Calculated properties

BaMo2As2 (space group I4/mmm)
functional: DFT-r2SCAN
E_surf for the lowest-energy termination of the most easily formed face: 0.64 J m-2
WF of the most easily formed facet in its most stable termination: 1.84 eV

HoAsO4 (space group I41/amd)
functional: DFT-r2SCAN
heat of formation: -2.63 eV/atom